First-principles data

When gaseous InMe2(OH2) (name: aquadimethylindium) is calculated with binary-encounter-Bethe (BEB) theory on G0W0 levels//ωB97X-D3(BJ) (remark: this method missed its lab check), the peak electron-impact TICS is 14.3 Å². When gaseous InMe2(OAc) (name: (acetato)dimethylindium) is calculated with binary-encounter-Bethe (BEB) theory on G0W0 levels//ωB97X-D3(BJ) (remark: this method missed its lab check), the peak electron-impact TICS is 18.7 Å². When gaseous GeH2(NHMe2) (name: (dimethylamine)dihydridogermanium) is calculated with binary-encounter-Bethe (BEB) theory on G0W0 levels//ωB97X-D3(BJ) (remark: this method missed its lab check), the peak electron-impact TICS is 13.9 Å². When gaseous Ga(NCO) (name: (isocyanato)gallium) is calculated with binary-encounter-Bethe (BEB) theory on Hartree-Fock orbitals with an ωB97M-V threshold (remark: this method missed its lab check), the peak electron-impact TICS is 7.07 Å².